Ag1 Br4 Cs1 Sr1 (P21/m, #11)
functional: r²SCAN + SOC
valence spin splitting: 0.00 meV
valence spin splitting coefficient α: 0.00 eV Å
conduction spin splitting: 0.00 meV
conduction spin splitting coefficient α: 0.00 eV Å